Relaxed structures from a DFT study of CoCp(CO)2 adsorbed on Si-terminated CoSi2(111) precovered with 3.4 (Cp) per nm²

They can include metastable forms and reference structures, such as a clean host or a free molecule. Learned potentials proposed many of the starting structures, and made any amorphous part.

A slab (C32Co49H30O2Si96), relaxed in rev-vdW-DF2 with the first 72 atoms held:
209
Lattice="13.1029 0 0 -6.5515 11.3475 0 0 0 35" pbc="T T F"
Si 4.368 0 6
Si 10.919 0 6
Si 1.092 1.891 6
Si 7.643 1.891 6
Si -2.184 3.783 6
Si 4.368 3.783 6
Si 1.092 5.674 6
Si 7.643 5.674 6
Si -2.184 7.565 6
Si 4.368 7.565 6
Si -5.46 9.456 6
Si 1.092 9.456 6
Co 2.184 0 6.772
Co 8.735 0 6.772
Co -1.092 1.891 6.772
Co 5.46 1.891 6.772
Co 2.184 3.783 6.772
Co 8.735 3.783 6.772
Co -1.092 5.674 6.772
Co 5.459 5.674 6.772
Co -4.368 7.565 6.772
Co 2.184 7.565 6.772
Co -1.092 9.456 6.772
Co 5.459 9.456 6.772
Si 0 0 7.544
Si 6.551 0 7.544
Si 3.276 1.891 7.544
Si 9.827 1.891 7.544
Si 0 3.783 7.544
Si 6.551 3.783 7.544
Si -3.276 5.674 7.544
Si 3.276 5.674 7.544
Si 0 7.565 7.544
Si 6.551 7.565 7.544
Si -3.276 9.456 7.544
Si 3.276 9.456 7.544
Si 2.184 0 9.088
Si 8.735 0 9.088
Si -1.092 1.891 9.088
Si 5.46 1.891 9.088
Si 2.184 3.783 9.088
Si 8.735 3.783 9.088
Si -1.092 5.674 9.088
Si 5.459 5.674 9.088
Si -4.368 7.565 9.088
Si 2.184 7.565 9.088
Si -1.092 9.456 9.088
Si 5.459 9.456 9.088
Co 0 0 9.861
Co 6.551 0 9.861
Co 3.276 1.891 9.861
Co 9.827 1.891 9.861
Co 0 3.783 9.861
Co 6.551 3.783 9.861
Co -3.276 5.674 9.861
Co 3.276 5.674 9.861
Co 0 7.565 9.861
Co 6.551 7.565 9.861
Co -3.276 9.456 9.861
Co 3.276 9.456 9.861
Si 4.368 0 10.633
Si 10.919 0 10.633
Si 1.092 1.891 10.633
Si 7.643 1.891 10.633
Si -2.184 3.783 10.633
Si 4.368 3.783 10.633
Si 1.092 5.674 10.633
Si 7.643 5.674 10.633
Si -2.184 7.565 10.633
Si 4.368 7.565 10.633
Si -5.46 9.456 10.633
Si 1.092 9.456 10.633
Si 6.485 0.002 12.174
Si 13.014 0.005 12.179
Si 3.319 1.875 12.173
Si 9.868 1.894 12.181
Si -0.077 3.779 12.175
Si 6.481 3.761 12.17
Si -3.215 5.644 12.17
Si 3.302 5.67 12.185
Si -0.071 7.555 12.172
Si 6.454 7.569 12.154
Si -3.211 9.477 12.172
Si 3.299 9.464 12.176
Co 7.599 5.659 12.847
Co 1.055 1.875 12.867
Co 7.629 1.893 12.884
Co 1.054 5.664 12.897
Co 1.056 9.456 12.885
Co 7.603 9.474 12.856
Co 10.893 0.005 13.149
Co 4.352 3.769 13.101
Co -2.193 7.558 13.127
Co 4.342 7.574 13.13
Co 10.913 3.781 13.186
Co -2.182 11.341 13.185
Si 8.665 7.566 13.319
Si 2.136 0 13.51
Si 2.118 3.774 13.501
Si 8.678 3.779 13.522
Si 2.104 7.563 13.518
Si 2.113 11.345 13.54
Si -1.022 1.891 13.79
Si 5.551 1.884 13.791
Si -1.022 5.67 13.831
Si 5.513 5.681 13.755
Si -1.021 9.442 13.803
Si 5.522 9.466 13.762
Si 7.933 5.717 15.127
Si 1.399 1.864 15.162
Si 7.945 1.888 15.236
Si 1.33 5.651 15.232
Si -5.136 9.449 15.156
Si 1.375 9.452 15.217
Si 4.801 3.777 15.385
Co -3.901 7.568 15.389
Si 4.774 7.599 15.441
Si 4.838 0.03 15.509
Si -1.762 3.768 15.519
Si -1.706 7.522 15.491
Si 4.761 11.343 15.473
Co 2.596 3.753 15.674
Co 9.117 3.827 15.715
Co 2.542 7.552 15.7
Co -3.948 11.331 15.696
Co 2.539 11.343 15.733
Co -0.682 1.872 16.087
Co 5.845 5.706 16.081
Co -0.707 9.431 16.11
Co 5.889 9.451 16.055
Co 5.884 1.982 16.181
Co -0.739 5.621 16.26
Si 3.57 5.656 16.53
Si 7.042 3.875 16.582
Si 7.173 7.568 16.632
Si -6.035 11.343 16.612
Si 3.553 1.878 16.682
Si 10.112 1.918 16.712
Si 0.567 3.719 16.717
Si -3.085 5.784 16.688
Si -3.064 9.375 16.699
Si 3.578 9.455 16.679
Si 0.52 7.578 16.801
Si 0.478 11.328 16.794
C 5.698 1.991 18.233
C 8.207 7.571 18.243
C -0.391 5.418 18.283
C 9.175 6.357 18.426
C -3.955 8.804 18.421
C 4.209 1.765 18.54
H 3.767 8.018 18.546
C 6.44 0.698 18.57
C 0.584 4.269 18.564
C 0.354 6.707 18.622
C 3.651 9.117 18.611
C 9.976 1.802 18.671
H 9.588 0.769 18.763
H 6.083 2.879 18.754
H -1.35 5.271 18.785
H 8.664 5.441 18.756
H -4.509 9.692 18.766
H 1.409 9.3 19.028
C 4.172 0.407 19.137
H 12.155 1.343 19.142
H 8.049 2.948 19.125
C 1.804 4.919 19.066
C 1.662 6.268 19.147
H 7.529 7.569 19.124
H 7.343 0.817 19.189
H 3.736 2.546 19.156
H 0.202 3.453 19.188
H -0.204 7.431 19.235
H 5.815 9.552 19.182
C -1.156 11.174 19.153
C 2.424 9.551 19.334
C 11.281 1.95 19.371
C 9.098 2.786 19.356
H 2.689 4.366 19.378
H 4.903 5.162 19.389
C -2.973 6.92 19.425
C -2.981 8.269 19.415
C 4.761 9.706 19.408
H -0.932 10.171 19.517
H -3.298 11.297 19.505
H 2.409 6.947 19.555
H -2.346 6.313 20.078
H -2.367 8.894 20.062
C 11.166 2.906 20.336
C 9.812 3.424 20.327
H 7.419 5.505 20.28
C 5.246 4.994 20.409
C 2.789 10.311 20.406
C 4.239 10.39 20.461
C 6.576 5.17 20.878
H -1.154 3.229 21.023
H 9.434 4.191 21.003
H 2.111 10.78 21.12
H 4.803 10.913 21.232
C 4.46 4.62 21.546
H 3.386 4.451 21.553
Co 5.328 6.451 21.917
C 6.322 7.863 21.933
O 7.008 8.798 21.938
C 6.627 4.836 22.285
C 3.913 7.307 22.412
C 5.326 4.486 22.693
O 2.954 7.866 22.747
H 7.513 4.875 22.913
H 5.014 4.203 23.694

A slab (C32Co49H30O2Si96), relaxed in rev-vdW-DF2 with the first 72 atoms held:
209
Lattice="13.1029 0 0 -6.5515 11.3475 0 0 0 35" pbc="T T F"
Si 4.368 0 6
Si 10.919 0 6
Si 1.092 1.891 6
Si 7.643 1.891 6
Si -2.184 3.783 6
Si 4.368 3.783 6
Si 1.092 5.674 6
Si 7.643 5.674 6
Si -2.184 7.565 6
Si 4.368 7.565 6
Si -5.46 9.456 6
Si 1.092 9.456 6
Co 2.184 0 6.772
Co 8.735 0 6.772
Co -1.092 1.891 6.772
Co 5.46 1.891 6.772
Co 2.184 3.783 6.772
Co 8.735 3.783 6.772
Co -1.092 5.674 6.772
Co 5.459 5.674 6.772
Co -4.368 7.565 6.772
Co 2.184 7.565 6.772
Co -1.092 9.456 6.772
Co 5.459 9.456 6.772
Si 0 0 7.544
Si 6.551 0 7.544
Si 3.276 1.891 7.544
Si 9.827 1.891 7.544
Si 0 3.783 7.544
Si 6.551 3.783 7.544
Si -3.276 5.674 7.544
Si 3.276 5.674 7.544
Si 0 7.565 7.544
Si 6.551 7.565 7.544
Si -3.276 9.456 7.544
Si 3.276 9.456 7.544
Si 2.184 0 9.088
Si 8.735 0 9.088
Si -1.092 1.891 9.088
Si 5.46 1.891 9.088
Si 2.184 3.783 9.088
Si 8.735 3.783 9.088
Si -1.092 5.674 9.088
Si 5.459 5.674 9.088
Si -4.368 7.565 9.088
Si 2.184 7.565 9.088
Si -1.092 9.456 9.088
Si 5.459 9.456 9.088
Co 0 0 9.861
Co 6.551 0 9.861
Co 3.276 1.891 9.861
Co 9.827 1.891 9.861
Co 0 3.783 9.861
Co 6.551 3.783 9.861
Co -3.276 5.674 9.861
Co 3.276 5.674 9.861
Co 0 7.565 9.861
Co 6.551 7.565 9.861
Co -3.276 9.456 9.861
Co 3.276 9.456 9.861
Si 4.368 0 10.633
Si 10.919 0 10.633
Si 1.092 1.891 10.633
Si 7.643 1.891 10.633
Si -2.184 3.783 10.633
Si 4.368 3.783 10.633
Si 1.092 5.674 10.633
Si 7.643 5.674 10.633
Si -2.184 7.565 10.633
Si 4.368 7.565 10.633
Si -5.46 9.456 10.633
Si 1.092 9.456 10.633
Si 6.482 0.009 12.176
Si 13.015 0.006 12.176
Si 3.319 1.882 12.169
Si 9.863 1.911 12.191
Si -0.092 3.787 12.176
Si 6.471 3.764 12.172
Si -3.22 5.647 12.163
Si 3.313 5.659 12.194
Si -0.072 7.561 12.17
Si 6.455 7.566 12.156
Si -3.2 9.475 12.179
Si 3.309 9.463 12.174
Co 7.596 5.658 12.845
Co 7.61 9.47 12.849
Co 1.046 1.889 12.859
Co 7.612 1.901 12.911
Co 1.045 5.668 12.9
Co 1.059 9.463 12.858
Co 10.894 0.012 13.144
Co -2.18 7.541 13.146
Co 4.348 7.569 13.139
Co 4.376 0.015 13.204
Co 4.369 3.746 13.178
Co -2.184 3.812 13.249
Si 8.669 7.561 13.321
Si 2.131 0.003 13.485
Si 8.671 0.006 13.523
Si 2.114 3.778 13.482
Si 8.675 3.788 13.523
Si 2.11 7.565 13.503
Si -1.028 1.901 13.786
Si 5.52 5.672 13.777
Si -1.019 9.448 13.802
Si 5.529 9.466 13.764
Si 5.564 1.876 13.866
Si -0.998 5.677 13.884
Si 1.392 1.854 15.131
Si 7.922 5.717 15.118
Si 1.393 9.465 15.133
Si 7.924 1.907 15.244
Si 1.352 5.642 15.214
Si -5.144 9.444 15.153
Co -3.91 7.567 15.396
Si 4.795 7.589 15.45
Si 4.814 0.02 15.524
Si 11.339 0 15.462
Si 4.842 3.728 15.453
Si -1.725 7.545 15.488
Si -1.725 3.824 15.571
Co 2.621 3.755 15.643
Co 9.111 0.002 15.719
Co 9.144 3.841 15.706
Co 2.547 7.557 15.692
Co -3.952 11.324 15.665
Co -0.666 1.888 16.075
Co 5.854 5.679 16.101
Co 5.886 9.447 16.062
Co -0.687 9.454 16.118
Co -0.671 5.683 16.423
Co 5.89 1.907 16.462
Si 3.587 5.658 16.511
Si 3.493 1.878 16.632
Si 7.111 3.888 16.629
Si 0.515 7.625 16.648
Si 7.17 7.564 16.645
Si -6.039 11.337 16.611
Si 10.13 1.929 16.688
Si 0.599 3.698 16.706
Si -3.1 5.8 16.699
Si -3.05 9.375 16.697
Si 3.582 9.453 16.675
Si 0.52 11.28 16.666
C 8.204 7.579 18.258
C 5.079 2.428 18.394
C -0.552 5.011 18.383
C 9.167 6.365 18.449
C -3.954 8.812 18.412
H 5.284 3.491 18.513
C -0.013 6.358 18.531
H 3.619 8.005 18.546
C 9.958 1.801 18.646
C 3.689 1.888 18.583
C 0.592 4.054 18.627
C 3.51 9.106 18.614
H 9.422 0.833 18.712
C 5.997 1.381 18.715
H -1.544 4.726 18.735
H 8.657 5.462 18.811
H -4.511 9.698 18.752
H -0.656 7.176 18.86
H 1.244 9.307 18.87
H 7.033 1.548 19.006
H 2.928 2.527 19.041
C 1.355 6.217 19.032
C 3.892 0.548 19.15
H 12.047 1.02 19.104
H 8.219 3.213 19.134
C 1.704 4.903 19.07
H 7.529 7.594 19.141
C 5.22 0.249 19.201
H 0.383 3.134 19.181
H 1.983 7.051 19.332
C 2.237 9.544 19.251
H 5.629 9.521 19.338
C 11.261 1.724 19.365
C 9.224 2.87 19.376
H 2.683 4.533 19.374
H 6.304 5.408 19.427
C -2.958 6.938 19.418
C -2.957 8.289 19.39
H -3.478 11.242 19.443
C 4.562 9.676 19.496
H -0.893 10.653 19.524
H -2.307 6.327 20.044
H -2.293 8.925 19.979
C 11.265 2.622 20.388
C 10 3.334 20.396
C 2.53 10.291 20.353
C 6.339 5.236 20.502
C 3.97 10.355 20.517
H 4.397 4.195 20.93
H 1.805 10.763 21.019
H -1.028 2.788 21.099
H 9.718 4.103 21.115
H 8.252 6.226 21.134
C 5.335 4.608 21.294
H 4.482 10.867 21.329
C 7.359 5.664 21.403
Co 5.588 6.556 21.945
C 3.933 7.04 22.062
O 2.819 7.351 22.137
C 6.197 8.156 22.147
O 6.642 9.219 22.277
C 5.77 4.58 22.673
C 7.018 5.229 22.74
H 5.213 4.159 23.504
H 7.608 5.405 23.634

A slab (C32Co49H30O2Si96), relaxed in rev-vdW-DF2 with the first 72 atoms held:
209
Lattice="13.1029 0 0 -6.5515 11.3475 0 0 0 35" pbc="T T F"
Si 4.368 0 6
Si 10.919 0 6
Si 1.092 1.891 6
Si 7.643 1.891 6
Si -2.184 3.783 6
Si 4.368 3.783 6
Si 1.092 5.674 6
Si 7.643 5.674 6
Si -2.184 7.565 6
Si 4.368 7.565 6
Si -5.46 9.456 6
Si 1.092 9.456 6
Co 2.184 0 6.772
Co 8.735 0 6.772
Co -1.092 1.891 6.772
Co 5.46 1.891 6.772
Co 2.184 3.783 6.772
Co 8.735 3.783 6.772
Co -1.092 5.674 6.772
Co 5.459 5.674 6.772
Co -4.368 7.565 6.772
Co 2.184 7.565 6.772
Co -1.092 9.456 6.772
Co 5.459 9.456 6.772
Si 0 0 7.544
Si 6.551 0 7.544
Si 3.276 1.891 7.544
Si 9.827 1.891 7.544
Si 0 3.783 7.544
Si 6.551 3.783 7.544
Si -3.276 5.674 7.544
Si 3.276 5.674 7.544
Si 0 7.565 7.544
Si 6.551 7.565 7.544
Si -3.276 9.456 7.544
Si 3.276 9.456 7.544
Si 2.184 0 9.088
Si 8.735 0 9.088
Si -1.092 1.891 9.088
Si 5.46 1.891 9.088
Si 2.184 3.783 9.088
Si 8.735 3.783 9.088
Si -1.092 5.674 9.088
Si 5.459 5.674 9.088
Si -4.368 7.565 9.088
Si 2.184 7.565 9.088
Si -1.092 9.456 9.088
Si 5.459 9.456 9.088
Co 0 0 9.861
Co 6.551 0 9.861
Co 3.276 1.891 9.861
Co 9.827 1.891 9.861
Co 0 3.783 9.861
Co 6.551 3.783 9.861
Co -3.276 5.674 9.861
Co 3.276 5.674 9.861
Co 0 7.565 9.861
Co 6.551 7.565 9.861
Co -3.276 9.456 9.861
Co 3.276 9.456 9.861
Si 4.368 0 10.633
Si 10.919 0 10.633
Si 1.092 1.891 10.633
Si 7.643 1.891 10.633
Si -2.184 3.783 10.633
Si 4.368 3.783 10.633
Si 1.092 5.674 10.633
Si 7.643 5.674 10.633
Si -2.184 7.565 10.633
Si 4.368 7.565 10.633
Si -5.46 9.456 10.633
Si 1.092 9.456 10.633
Si 6.547 0.013 12.168
Si 3.272 1.879 12.16
Si 9.812 1.918 12.153
Si 6.549 3.747 12.189
Si 0 3.816 12.151
Si -3.284 5.688 12.156
Si 3.238 5.672 12.183
Si 6.521 7.549 12.167
Si 0.033 7.6 12.19
Si -3.282 9.443 12.166
Si 3.284 9.46 12.167
Si 6.515 11.316 12.179
Co 1.087 1.883 12.902
Co -2.193 3.837 12.944
Co 4.348 3.767 12.935
Co 7.63 5.649 12.918
Co -2.154 7.557 12.945
Co -2.19 11.337 12.945
Co 10.876 0.013 13.029
Co 7.666 1.87 13.01
Co 1.05 5.686 13.02
Co 4.34 7.56 12.976
Co 7.615 9.439 12.952
Co 1.128 9.514 12.995
Si -1.096 1.933 13.482
Si 2.166 3.774 13.648
Si 5.436 5.654 13.642
Si 8.731 7.548 13.584
Si -4.378 11.334 13.635
Si 5.45 1.888 13.658
Si 8.731 3.789 13.731
Si 2.165 7.576 13.716
Si 5.433 9.444 13.704
Si -1.08 9.46 13.658
Si 8.729 0.026 13.779
Si -1.1 5.694 13.803
Si 1.126 1.837 15.22
Si -2.147 3.803 15.204
Si 7.557 5.672 15.22
Si 7.686 1.903 15.334
Si 4.27 3.74 15.288
Si 4.323 7.488 15.335
Si -2.184 7.596 15.251
Si 7.54 9.395 15.303
Si 1.152 9.563 15.328
Si -2.26 11.322 15.27
Si 1.026 5.68 15.385
Si 4.198 11.267 15.381
Co 12.002 1.779 15.658
Co 8.706 7.56 15.82
Co 5.45 1.875 15.912
Co 2.08 3.754 15.906
Co 5.421 5.603 15.907
Co -1.079 9.466 15.925
Co -4.421 11.28 15.907
Co 2.142 7.617 15.994
Co 5.332 9.406 15.999
Co 8.761 3.82 16.07
Co -1.155 5.681 16.317
Si 9.716 5.743 16.448
Si 6.51 11.299 16.494
Co 8.688 0.159 16.624
Si 6.528 3.764 16.584
Si -0.009 7.634 16.603
Si -0.134 11.343 16.623
Si 3.253 1.83 16.707
Si 10.03 2.021 16.729
Si -0.064 3.586 16.673
Si 3.229 5.633 16.743
Si 6.516 7.512 16.741
Si -3.287 9.408 16.75
Si 3.209 9.439 16.93
C 9.717 4.264 18.053
C 8.357 0.912 18.243
C -2.414 5.475 18.16
C 10.608 3.016 18.293
C -1.069 4.99 18.324
C -1.022 3.491 18.367
H 3.53 3.22 18.545
C 3.394 2.114 18.614
H 3.868 6.893 18.62
H 7.557 8.489 18.577
H -2.526 10.659 18.609
H 8.871 4.319 18.743
C 3.375 5.899 18.676
H -2.698 6.382 18.716
C 6.783 7.688 18.657
C -3.067 9.688 18.68
O 7.903 1.815 18.884
H -0.341 5.553 18.903
H 0.768 8.495 18.942
H 1.224 6.535 18.956
H 5.579 1.716 19.132
H 8.225 5.985 19.065
H -1.288 8.32 19.077
Co 2.656 10.62 19.064
H 1.185 2.062 19.153
H 10.321 2.546 19.246
H -0.466 3.076 19.215
C 4.246 11.284 19.154
C 2.05 5.951 19.346
H 5.089 9.042 19.317
H -5.078 10.551 19.314
O 11.859 0.35 19.378
C 4.536 1.604 19.425
H 5.216 4.759 19.375
C 7.388 6.572 19.418
C -2.249 8.691 19.423
C 2.205 1.85 19.459
C -4.268 9.863 19.542
C 4.172 5.003 19.552
C 5.729 8.203 19.566
C 1.245 9.159 19.656
H -0.166 10.899 19.677
C 0.755 10.444 20.034
H 3.082 8.03 20.268
C 2.474 8.924 20.326
C 2.081 5.192 20.474
C 4.055 1.151 20.617
C 2.611 1.297 20.634
C 3.411 4.629 20.619
C 6.791 6.481 20.638
C -2.889 8.361 20.581
C 5.76 7.498 20.731
C -4.133 9.099 20.662
C 1.696 11.031 20.921
C 2.766 10.098 21.09
H 1.251 5.026 21.163
H 8.193 0.685 21.338
H -2.529 7.655 21.332
H 4.648 0.744 21.438
H 3.73 3.977 21.431
H 7.038 5.766 21.423
H 1.962 0.987 21.454
H -4.853 9.028 21.477
H 5.117 7.649 21.6
H 3.658 10.254 21.694

A slab (C32Co49H30O2Si96), relaxed in rev-vdW-DF2 with the first 72 atoms held:
209
Lattice="13.1029 0 0 -6.5515 11.3475 0 0 0 35" pbc="T T F"
Si 4.368 0 6
Si 10.919 0 6
Si 1.092 1.891 6
Si 7.643 1.891 6
Si -2.184 3.783 6
Si 4.368 3.783 6
Si 1.092 5.674 6
Si 7.643 5.674 6
Si -2.184 7.565 6
Si 4.368 7.565 6
Si -5.46 9.456 6
Si 1.092 9.456 6
Co 2.184 0 6.772
Co 8.735 0 6.772
Co -1.092 1.891 6.772
Co 5.46 1.891 6.772
Co 2.184 3.783 6.772
Co 8.735 3.783 6.772
Co -1.092 5.674 6.772
Co 5.459 5.674 6.772
Co -4.368 7.565 6.772
Co 2.184 7.565 6.772
Co -1.092 9.456 6.772
Co 5.459 9.456 6.772
Si 0 0 7.544
Si 6.551 0 7.544
Si 3.276 1.891 7.544
Si 9.827 1.891 7.544
Si 0 3.783 7.544
Si 6.551 3.783 7.544
Si -3.276 5.674 7.544
Si 3.276 5.674 7.544
Si 0 7.565 7.544
Si 6.551 7.565 7.544
Si -3.276 9.456 7.544
Si 3.276 9.456 7.544
Si 2.184 0 9.088
Si 8.735 0 9.088
Si -1.092 1.891 9.088
Si 5.46 1.891 9.088
Si 2.184 3.783 9.088
Si 8.735 3.783 9.088
Si -1.092 5.674 9.088
Si 5.459 5.674 9.088
Si -4.368 7.565 9.088
Si 2.184 7.565 9.088
Si -1.092 9.456 9.088
Si 5.459 9.456 9.088
Co 0 0 9.861
Co 6.551 0 9.861
Co 3.276 1.891 9.861
Co 9.827 1.891 9.861
Co 0 3.783 9.861
Co 6.551 3.783 9.861
Co -3.276 5.674 9.861
Co 3.276 5.674 9.861
Co 0 7.565 9.861
Co 6.551 7.565 9.861
Co -3.276 9.456 9.861
Co 3.276 9.456 9.861
Si 4.368 0 10.633
Si 10.919 0 10.633
Si 1.092 1.891 10.633
Si 7.643 1.891 10.633
Si -2.184 3.783 10.633
Si 4.368 3.783 10.633
Si 1.092 5.674 10.633
Si 7.643 5.674 10.633
Si -2.184 7.565 10.633
Si 4.368 7.565 10.633
Si -5.46 9.456 10.633
Si 1.092 9.456 10.633
Si 6.481 0.009 12.177
Si 13.014 0.006 12.176
Si 3.317 1.881 12.169
Si 9.86 1.911 12.191
Si -0.093 3.787 12.176
Si 6.469 3.762 12.172
Si -3.222 5.647 12.162
Si 3.311 5.657 12.194
Si -0.073 7.561 12.17
Si 6.454 7.566 12.155
Si -3.201 9.476 12.179
Si 3.307 9.463 12.173
Co 7.594 5.657 12.844
Co 7.61 9.471 12.849
Co 1.045 1.888 12.859
Co 7.61 1.9 12.912
Co 1.043 5.667 12.9
Co 1.056 9.463 12.858
Co 10.892 0.012 13.141
Co -2.181 7.541 13.145
Co 4.346 7.568 13.134
Co 4.375 0.015 13.206
Co 4.367 3.743 13.18
Co -2.187 3.812 13.245
Si 8.668 7.561 13.319
Si 2.131 0.003 13.488
Si 8.669 0.005 13.526
Si 2.112 3.778 13.483
Si 8.673 3.788 13.523
Si 2.108 7.565 13.503
Si -1.031 1.901 13.783
Si 5.517 5.671 13.774
Si -1.021 9.448 13.804
Si 5.526 9.466 13.758
Si 5.563 1.875 13.868
Si -1.001 5.676 13.883
Si 1.389 1.853 15.133
Si 7.919 5.715 15.116
Si 1.387 9.465 15.132
Si 7.92 1.905 15.247
Si 1.346 5.643 15.214
Si -5.143 9.446 15.153
Co -3.913 7.567 15.393
Si 4.79 7.59 15.444
Si 4.811 0.022 15.527
Si 11.334 -0.001 15.459
Si 4.838 3.723 15.458
Si -1.728 7.546 15.488
Si -1.732 3.824 15.569
Co 2.616 3.753 15.645
Co 9.106 0.001 15.724
Co 9.137 3.839 15.706
Co 2.541 7.558 15.693
Co -3.955 11.327 15.671
Co -0.675 1.886 16.071
Co 5.847 5.68 16.095
Co 5.884 9.447 16.053
Co -0.692 9.454 16.121
Co -0.676 5.684 16.422
Co 5.889 1.905 16.47
Si 3.581 5.658 16.498
Si 3.49 1.882 16.644
Si 7.102 3.889 16.632
Si 7.165 7.563 16.635
Si -6.046 11.34 16.61
Si 10.125 1.927 16.694
Si 0.59 3.695 16.7
Si -3.103 5.797 16.691
Si 0.511 7.628 16.652
Si -3.055 9.374 16.702
Si 3.578 9.453 16.67
Si 0.515 11.278 16.672
C 8.196 7.571 18.248
C 5.107 2.406 18.415
C -0.565 5.01 18.381
C 9.156 6.355 18.437
C -3.961 8.8 18.413
C -0.018 6.354 18.528
H 3.663 7.999 18.526
C 3.706 1.888 18.593
H 5.333 3.461 18.581
C 0.572 4.045 18.621
C 3.566 9.1 18.608
H 9.43 0.821 18.723
C 6.003 1.332 18.713
C 9.936 1.804 18.656
H -1.559 4.732 18.734
H 8.64 5.447 18.779
H -4.517 9.684 18.762
H -0.657 7.173 18.863
H 7.039 1.474 19.014
C 1.354 6.202 19.019
H 1.316 9.307 18.971
C 3.882 0.535 19.142
H 12.04 1.088 19.146
H 2.963 2.535 19.069
H 8.154 3.173 19.101
C 1.693 4.884 19.056
H 7.522 7.58 19.13
C 5.203 0.208 19.185
H 0.362 3.125 19.173
H 5.72 9.507 19.231
H 2.671 4.502 19.345
H 1.996 7.035 19.297
C 2.327 9.53 19.313
C 11.231 1.773 19.392
C 9.164 2.861 19.363
H 5.1 6.083 19.406
C -2.976 6.92 19.418
C -2.97 8.271 19.392
C 4.663 9.659 19.443
H -3.501 11.244 19.431
H -0.928 10.6 19.493
H -2.318 8.903 19.998
H -2.337 6.306 20.053
C 11.199 2.686 20.402
C 9.915 3.362 20.384
C 5.265 5.729 20.423
C 2.675 10.26 20.411
H 7.501 5.492 20.494
C 4.123 10.326 20.5
C 6.543 5.411 21.003
H -1.106 2.887 21.117
H 9.61 4.141 21.085
H 1.987 10.726 21.118
H 4.674 10.828 21.293
C 4.296 5.539 21.436
H 3.23 5.737 21.356
O 7.601 9.056 21.627
C 6.855 8.188 21.815
Co 5.695 6.942 22.089
C 6.352 4.951 22.347
C 4.97 5.06 22.626
H 7.128 4.62 23.03
C 4.732 7.989 23.066
H 4.487 4.833 23.573
O 4.08 8.697 23.71
